Simulation summary

We ran DFT (r2SCAN) on Ba3Ga2O6 (space group R-3c) and found that its electron effective mass m* is 0.47 m₀.

When BaAg2C2O6 (space group P-3) is calculated with r2SCAN+rVV10, the electron effective mass m* is 0.65 m₀.

We ran DFT (PBEsol) on cubic Mg1 Se4 Zn3 (space group P$\bar{4}$3m) (using the MgZn$_3$Po$_4$ cell parameters) and found that its electron effective mass m* is 0.05 m₀.

When triclinic As2 Se4 Sn1 Te1 (space group P1) is calculated with DFT (PBEsol) (remark: doubtful), the electron effective mass m* is 0.57 m₀.